1. CoAgCu4 (space group P4mm): DFT-PBEsol near-Fermi-level density of states (DOS, window half-width ≈ 0.2 eV) 0.650 states/eV per atom, spin polarization near the Fermi level -55.40 %, Hill-averaged shear modulus GH 57.06 GPa, Young's modulus E in the Hill approximation 153.4 GPa, stiffness matrix element C11 264.9 GPa, stiffness matrix element C12 91.37 GPa